DFT results

Calculations on the dilute limit of V doping in Ir2Si in Pnma with r2SCAN yield a heat of solution of V of -1.55 eV, a heat of solution of V at saturation of 0.66 eV and a change of volume by one atom of V of 1.1 Å³.
With r2SCAN, we obtain for Zr2CoAl3 in R-3m a shear modulus of 96 GPa and a Young's modulus of 229 GPa.